Simulation summary

Crystal & Case & Functional & Remark & Result \\
\hline
α-cristobalite SiO2(101) with 4.9 single silanols per nm² & reaction Sn-O-H* + HfCl4 → Sn-O-HfCl3* + HCl (next cycle's ligand exchange; following O-H* + SnCl4 → O-SnCl3* + HCl and then O-SnCl3* + H2O → O-SnCl2(OH)* + HCl and then O-SnCl2(OH)* + H2O → O-SnCl(OH)2* + HCl and then O-SnCl(OH)2* + H2O → O-Sn(OH)3* + HCl; the grafted Sn is bonded to one O and one OH of the surface), 1.63 nm² cell & HSE06-D3(BJ)//r²SCAN+rVV10 & r2SCAN+rVV10 missed its lab check on barriers; a lower path may exist & ΔE‡ (from the adsorbed state) 1.10 eV; ΔE‡ measured from the infinitely separated reactants -0.77 eV; reverse barrier from the adsorbed products 0.01 eV; overall barrier height, largest energy difference between any state and a later, higher one, counting desorption 1.48 eV \\
amorphous Si2N2O with 1.7 NH2, 3.4 OH and 3.4 NH per nm² & etch step (*NH)(*O)SiF2 + HF(g) + HF(g) → (*O)SiF3···*NH2 + HF(g) (HF adding across the Si-N back bond, with a second HF as the proton's relay; once the site has reacted with 1 HF), at the Si that starts bonded to F at 1.58, F at 1.60, O at 1.62 and N at 1.68 Å, 1.18 nm² cell & r²SCAN+rVV10 & this method missed its lab check on barriers; a higher saddle may lie on the way; its edge-sharing tetrahedra may be unusually reactive; one patch of a glass that a learned potential made; one site of one small amorphous model; the surface is metastable, as it has a lower form & barrier height ΔE‡ above the adsorbed pre-reaction complex 0.87 eV; transition-state energy minus the sum of the isolated reactant energies -0.46 eV; reverse barrier from the adsorbed products 0.61 eV; overall activation barrier including desorption (largest uphill energy difference from any state to a later one) 0.92 eV \\
(0001) surface of fluorinated α-Al₂O₃, 10.2 F atoms/nm² & ligand transfer F* + AlCl(CH3)2 → CH3* + AlFCl(CH3), which hands CH3 to a top Al atom (originally bonded to 2 O and 2 F), 1.37 nm² supercell & HSE06-D3(BJ)//r²SCAN+rVV10 & r2SCAN+rVV10 missed its lab check on barriers; a higher saddle may lie on the way; the starting site has a lower form & barrier height measured from the adsorbed state 0.73 eV; relative energy of the transition state, with the separated reactants as zero -0.95 eV; reverse barrier from the adsorbed products 0.49 eV; maximum energy climb along the path through desorption, from any state to a later one 1.37 eV \\
GaN (112̄0) surface, otherwise clean & reaction H2(g) + CH3* → H* + CH4(g) (exchange with a surface group; the molecule's H atom bonds to the surface group's C atom, and the rest of the molecule stays on the surface) at a surface Ga atom, N-H at a neighbouring site, 1.14 nm² periodic surface cell & r²SCAN+rVV10 & not checked against measurements; a state may be no true minimum & ΔE‡ (from the adsorbed state) 1.18 eV; overall barrier height, largest energy difference between any state and a later, higher one, counting desorption 1.18 eV \\
Si₀.₅Ge₀.₅(100)-(2×1), with one H on each dimer atom & etch step (*Ge)(*GeH)(*Si)SiH + HF(g) + H2O(g) → (*Ge)(*GeH)(*Si)SiF + H2(g) + H2O(g) (HF replacing H, with H2O as the proton's relay), four-coordinate silicon site, initial bond distances 1.49 Å to hydrogen, 2.36 Å to silicon, 2.40 and 2.45 Å to germanium, 1.22 nm² cell & ωB97M-V//r²SCAN+rVV10 with a CCSD(T) cluster correction & r2SCAN+rVV10 missed its lab check on barriers; one random arrangement of the alloy & barrier height measured from the adsorbed state 1.39 eV; relative energy of the transition state, with the separated reactants as zero 0.73 eV; reverse barrier from the adsorbed products 2.07 eV; maximum energy climb along the path through desorption, from any state to a later one 1.39 eV \\
otherwise H-covered 4H-SiC(0001) with bilayer steps & reaction SiCl2(g) + CH3* → CH2(SiHCl2)* (insertion in a surface bond) at a surface C atom at a step's edge, a neighbouring C bears H, 2.62 nm² cell & ωB97M-V//r²SCAN+rVV10 & not checked against measurements & ΔE‡ (from the adsorbed state) 2.39 eV; ΔE‡ measured from the infinitely separated reactants 1.97 eV; activation energy of the reverse reaction 3.43 eV; overall reaction barrier, maximum energy rise from any state to a subsequent state 2.39 eV \\
a-Si₃N₄ with an areal density of 4.3 per nm² for NH₂ and 4.3 per nm² for NH & reaction N-H* + Si2Cl6 → N-Si(SiCl3)Cl2* + HCl, surface cell area 1.16 nm² & optB88-vdW//r²SCAN+rVV10 & r2SCAN+rVV10 missed its lab check on barriers; includes a surface proton's move; its edge-sharing tetrahedra may be unusually reactive; one patch of a glass that a learned potential made; the slab has a lower form & barrier height measured from the adsorbed state 0.74 eV \\
otherwise H-passivated Ge(001)-2×1 surface & reaction SiH2I2(g) → SiH2I* + I* (dissociative adsorption) at the two atoms of one dimer (bare Ge and bare Ge), 2.56 nm² supercell & rev-vdW-DF2//r²SCAN+rVV10 & r2SCAN+rVV10 missed its lab check on barriers & ΔE‡ (from the adsorbed state) 0.21 eV; ΔE‡ measured from the infinitely separated reactants -0.40 eV; activation energy of the reverse reaction 1.41 eV; overall reaction barrier, maximum energy rise from any state to a subsequent state 0.21 eV \\
Si(111), with one H on each top Si atom & etch step (*Si)SiI3 + HF(g) + H2O(g) → *SiH + H2O(g) + SiI3F(g) (HF breaking the last Si-Si back bond, with H2O as the proton's relay), 1.15 nm² cell & RPBE//r²SCAN+rVV10 & r2SCAN+rVV10 missed its lab check on barriers; the saddle covers only part of the step & barrier height ΔE‡ above the adsorbed pre-reaction complex 1.97 eV; transition-state energy minus the sum of the isolated reactant energies 1.69 eV; reverse barrier from the adsorbed products 3.07 eV \\
amorphous MoO3 with 4.1 OH per nm² (a model of molybdenum's native oxide) & reaction MoO2Br2 → MoO2Br* + Br*, 1.46 nm² cell & HSE06-D3(BJ)//r²SCAN+rVV10 & r2SCAN+rVV10 missed its lab check on barriers; from a constrained structure, not a true saddle; one patch of a glass that a learned potential made & barrier height measured from the adsorbed state 0.53 eV; transition-state level, with the zero of energy at the separated reactants -0.31 eV \\
TiN(111) capped with a complete F layer in place of the next N layer & reaction F* + aniline → NHPh* + HF, surface cell area 0.93 nm² & RPBE//r²SCAN+rVV10 & r2SCAN+rVV10 missed its lab check on barriers & barrier height measured from the adsorbed state 2.59 eV; transition-state level, with the zero of energy at the separated reactants 2.93 eV \\
hydroxylated monoclinic HfO₂(1̄11) surface with 2.3 terminal and 2.3 bridging OH groups per nm² & reaction Hf(NMe2)4 → HfC6H18N3* + C2H6N(H)* (in which the surface's O-H bond parts, with what it took from the surface in brackets; Hf(NMe2)4 = tetrakis(dimethylamido)hafnium), surface cell area 1.31 nm² & rev-vdW-DF2//r²SCAN+rVV10 & r2SCAN+rVV10 missed its lab check on barriers & barrier height measured from the adsorbed state 0.95 eV; transition-state level, with the zero of energy at the separated reactants -1.45 eV \\
AlN(101̄0) with full NH₂ coverage of the surface Al sites and full H coverage of the surface N sites (one per site) & reaction N-H* + WF6 → N-WF5* + HF (first ligand exchange), 0.93 nm² supercell & r²SCAN+rVV10 & this method missed its lab check on barriers; other bonds change too & ΔE‡ (from the adsorbed state) 0.92 eV; ΔE‡ measured from the infinitely separated reactants -0.52 eV; reverse barrier from the adsorbed products 1.04 eV; overall barrier height, largest energy difference between any state and a later, higher one, counting desorption 0.92 eV \\
amorphous InGaZnO4 with 6.9 OH per nm² & etch step *Ga + *OH + HF(g) + HF(g) → *Ga-F + HF(g) + H2O(g) (HF turning OH into H2O, with a second HF as the proton's relay, with its F going to Ga), 1.16 nm² cell & HSE06-D3(BJ)//r²SCAN+rVV10 & not checked against measurements; a barrierless path may exist; a higher saddle may lie on the way; one patch of a glass that a learned potential made; the saddle covers only a later part of the step; the surface is metastable, as it has a lower form & energy barrier from the start of the reaction path 0.09 eV; relative energy of the transition state, with the separated reactants as zero -1.60 eV; maximum energy climb along the path through desorption, from any state to a later one 1.36 eV \\
2×1 H/Ge(001) surface with one C atom dimerized with the first atom & reaction H* + H* → H2(g) (recombinative desorption) at neighbouring atoms of two dimers in one row (Ge-H and Ge-H), 2.56 nm² supercell & rev-vdW-DF2//r²SCAN+rVV10 & r2SCAN+rVV10 missed its lab check on barriers & Ea 1.36 eV; reverse barrier from the adsorbed products 0.28 eV \\
Cu(111) (clean surface) & reaction SiMe2(nOct)(NMe2) → C12H28NSi* + H* (by C-H scission; SiMe2(nOct)(NMe2) = (dimethylamino)dimethyl(octyl)silane), surface cell area 1.48 nm² & rev-vdW-DF2//r²SCAN+rVV10 & r2SCAN+rVV10 missed its lab check on barriers; crowded by its periodic images & barrier height measured from the adsorbed state 1.28 eV; transition-state level, with the zero of energy at the separated reactants -0.09 eV \\